r2SCAN run on In1 Pt1 Sn1 [No. 216] finished: energy of the top of the occupied d states = -2.20 eV
r²SCAN+rVV10 run on Al3 Au1 Pt1 [No. 156] finished: energy of the top of the occupied d states = -3.26 eV
r²SCAN+rVV10 run on NiAs-type CuSn [No. 194] finished: energy of the top of the occupied d states = -2.75 eV
r2SCAN run on PdAs2 [Pnnm] finished: energy of the top of the occupied d states = -2.75 eV
r2SCAN run on Cu1 Ga1 Mg1 [No. 62] finished: energy of the top of the occupied d states = -2.87 eV
r2SCAN run on CaCuSn [Imm2] finished: energy of the top of the occupied d states = -2.33 eV
r2SCAN run on As3 Pd1 [No. 204] finished: energy of the top of the occupied d states = -2.60 eV